DFT results

When a Ni atom (in C3NiO3; bonded to 3 C, and to Si and 2 Ni of the surface) of reacted Ni(CO)4 (split into C3NiO3 (on Ni and Si) and CO (on Ni)) on clean NiSi(010) slab (Miller indices referred to the Pnma cell with b shortest) (adsorption density 0.89 nm⁻²) is calculated with PBEsol ΔSCF on r²SCAN+rVV10 geometries (remark: its lab check passed, but had no case like this; the thin slab distorts; the surface is metastable, as it has a lower form; other products may be lower; less sure for a transition metal in a compound), the nickel 2p3/2 core-electron binding energy shift (ΔCEBE) from the same level in the substrate is 0.48 eV.
We ran PBEsol ΔSCF on r²SCAN+rVV10 geometries on a surface Ni atom (bonded to 12 Ni; 2.0 Å below the surface's top heavy atom; one of 16 alike) of bare Ni(111) surface (remark: about the mean of a spin-split line) and found that its nickel 2p3/2 core-electron binding energy shift (ΔCEBE) from the same level in the substrate is -0.05 eV.